Q: What does SevenNet-0 (machine-learned potential) give for alpha-Ti (P63/mmc) (-2.4% biaxial strain in (0001), no Poisson relaxation)?
A: The energy relative to the unstrained cell is 13.28 meV/atom and the mean in-plane stress, positive in tension is -5.207 GPa.

Q: What does PBEsol give for cubic Cs2I6Te (Fm-3m) ([110], [001] shear strain component = +3.6%)?
A: The energy relative to the unstrained cell is 1.349 meV/atom and the shear stress is 0.278 GPa.

Q: What does PBE+D3(BJ) give for rhombohedral BiSb3SeTe5 (R3m) (biaxial ε_∥ = -2%, (0001) plane)?
A: The energy relative to the unstrained cell is 5.877 meV/atom and the mean in-plane stress, positive in tension is -1.542 GPa.

Q: What does Tersoff (force field) give for wurtzite CSi (under uniaxial strain of -2.25% in the [11-20] direction)?
A: The energy relative to the unstrained cell is 7.496 meV/atom and the uniaxial stress, positive in tension is -10.28 GPa.

Q: What does LDA give for rutile O2Ti (under uniaxial strain of +1% in the [001] direction)?
A: The energy relative to the unstrained cell is 1.229 meV/atom and the uniaxial stress, positive in tension is 3.994 GPa.

Task: estimate the PET-MAD-S 1.6 (machine-learned potential) result for tetragonal AlLaO3 (I4/mcm) (under uniaxial strain of +3% in the [001] direction).
Answer: energy relative to the unstrained cell 6.921 meV/atom and uniaxial stress, positive in tension 6.654 GPa

Task: estimate the PET-OMat-S (machine-learned potential) result for Ru3NiSi4 (Pm) (-3.6% biaxial strain in the (100) plane, other dimensions held).
Answer: energy relative to the unstrained cell 53.02 meV/atom and mean in-plane stress, positive in tension -19.46 GPa

Task: estimate the PBE result for orthorhombic AlB2N3 (Cmc21) (biaxial ε_∥ = -0.8%, (010) plane).
Answer: energy relative to the unstrained cell 1.724 meV/atom and mean in-plane stress, positive in tension -4.471 GPa

Q: What does PBEsol give for trigonal Co2FeSi6 (P-3m1) (+2% strain along [0001], no Poisson relaxation) (remark: doubtful)?
A: The energy relative to the unstrained cell is 4.140 meV/atom.

Task: estimate the PET-MAD-S 1.6 (machine-learned potential) result for B2 AlRu (biaxial ε_∥ = -0.75%, (111) plane).
Answer: energy relative to the unstrained cell 1.943 meV/atom and mean in-plane stress, positive in tension -3.152 GPa

Task: estimate the r2SCAN+rVV10 result for monoclinic HfSSe (P21/m) (under uniaxial strain of +0.8% in the [001] direction).
Answer: energy relative to the unstrained cell 0.587 meV/atom and uniaxial stress, positive in tension 1.042 GPa

Task: estimate the PBE result for Al3P2As (P3m1) (-3.6% uniaxial strain along [0001]).
Answer: energy relative to the unstrained cell 12.33 meV/atom and uniaxial stress, positive in tension -5.009 GPa

Task: estimate the SevenNet-0 (machine-learned potential) result for cubic HfNi5 (F-43m) (under uniaxial strain of -1.5% in the [110] direction).
Answer: energy relative to the unstrained cell 1.652 meV/atom and uniaxial stress, positive in tension -2.868 GPa

Task: estimate the PET-OMAD-S (machine-learned potential) result for hexagonal N3Ta2W (P-6) (under uniaxial strain of -2.25% in the [0001] direction).
Answer: energy relative to the unstrained cell 10.01 meV/atom and uniaxial stress, positive in tension -12.95 GPa

Q: What does MACE-MPA-0 (machine-learned potential) give for cubic Co3Mn (Pm-3m) (biaxial ε_∥ = +0.5%, (001) plane)?
A: The energy relative to the unstrained cell is 0.278 meV/atom and the mean in-plane stress, positive in tension is 0.778 GPa.

Task: estimate the RPBE result for rhombohedral B2NP (R3m) (biaxial ε_∥ = +1.5%, (0001) plane).
Answer: energy relative to the unstrained cell 5.989 meV/atom and mean in-plane stress, positive in tension 7.027 GPa

Task: estimate the rigid-ion Morse (force field) result for orthorhombic CaO6SrTi2 (Amm2) (-3% biaxial strain in (001), no Poisson relaxation) (remark: doubtful).
Answer: energy relative to the unstrained cell 30.30 meV/atom and mean in-plane stress, positive in tension -14.86 GPa

Task: estimate the PET-OMat-S (machine-learned potential) result for monoclinic AsGa3InP3 (Cm) (biaxial ε_∥ = -1%, (001) plane).
Answer: energy relative to the unstrained cell 1.755 meV/atom and mean in-plane stress, positive in tension -1.258 GPa

Task: estimate the PET-OMat-S (machine-learned potential) result for monoclinic GeNi2Pt2Si3 (Pm) (biaxial ε_∥ = +1%, (010) plane).
Answer: energy relative to the unstrained cell 1.283 meV/atom and mean in-plane stress, positive in tension 1.460 GPa

Task: estimate the rev-vdW-DF2 result for monoclinic PtSe4Sn (P2/c) (under uniaxial strain of -2.4% in the [010] direction).
Answer: energy relative to the unstrained cell 4.317 meV/atom and uniaxial stress, positive in tension -2.432 GPa

Task: estimate the PBEsol result for Sn3Ge2SiN8 (Pm) (+1% biaxial strain in the (001) plane).
Answer: energy relative to the unstrained cell 1.931 meV/atom and mean in-plane stress, positive in tension 2.307 GPa

Q: What does GFN1-xTB (tight binding) give for tetragonal Ge3Si2Sn (I-4m2) (biaxial ε_∥ = +1%, (001) plane)?
A: The energy relative to the unstrained cell is 1.463 meV/atom and the mean in-plane stress, positive in tension is 0.944 GPa.

Task: estimate the PET-OMAD-S (machine-learned potential) result for tetragonal Al2NbRu4Ti (P4/mmm) (biaxial ε_∥ = +2%, (001) plane).
Answer: energy relative to the unstrained cell 14.16 meV/atom and mean in-plane stress, positive in tension 7.922 GPa

Task: estimate the PET-OMAD-S (machine-learned potential) result for monoclinic GeN8Si4Sn (Pm) (under uniaxial strain of -2.4% in the [100] direction).
Answer: energy relative to the unstrained cell 3.657 meV/atom and uniaxial stress, positive in tension -4.079 GPa

Q: What does LDA give for cubic SrTiO3 (Pm-3m) (+2% uniaxial strain along [110])?
A: The energy relative to the unstrained cell is 4.418 meV/atom and the uniaxial stress, positive in tension is 6.135 GPa.

Q: What does PBE give for orthorhombic AuPdSn8 (C222) (biaxial ε_∥ = -1%, (001) plane) (remark: doubtful)?
A: The energy relative to the unstrained cell is 1.298 meV/atom.

Task: estimate the PET-OMat-S (machine-learned potential) result for monoclinic Co2NiRuSi8 (Cm) (under uniaxial strain of +1% in the [001] direction).
Answer: energy relative to the unstrained cell -4.654 meV/atom and uniaxial stress, positive in tension -2.404 GPa

Q: What does PET-OMAD-S (machine-learned potential) give for a free-standing 2D crystal of MoSeTe (uniaxially strained in-plane by +2.4%, normal to a shortest lattice vector, remaining dimensions unchanged)?
A: The energy relative to the unstrained cell is 5.375 meV/atom and the uniaxial stress, positive in tension is 2.125 N/m.

Task: estimate the MACE-MPA-0 (machine-learned potential) result for monoclinic ordered Ge0.25Si0.75 (Cm) (+2% strain along [001], no Poisson relaxation).
Answer: energy relative to the unstrained cell 3.041 meV/atom and uniaxial stress, positive in tension 2.146 GPa

Q: What does PET-OMat-S (machine-learned potential) give for luzonite-type In0.75Ga0.25As (P-43m) (+3% biaxial strain in (001), no Poisson relaxation)?
A: The energy relative to the unstrained cell is 16.65 meV/atom and the mean in-plane stress, positive in tension is 2.943 GPa.

Q: What does SCAN give for cubic double perovskite Ba2MgO6W (under uniaxial strain of -4.5% in the [001] direction)?
A: The energy relative to the unstrained cell is 17.17 meV/atom and the uniaxial stress, positive in tension is -9.768 GPa.

Q: What does PBEsol+D3(BJ) give for wurtzite SZn (biaxial ε_∥ = +2%, (0001) plane)?
A: The energy relative to the unstrained cell is 6.748 meV/atom and the mean in-plane stress, positive in tension is 3.109 GPa.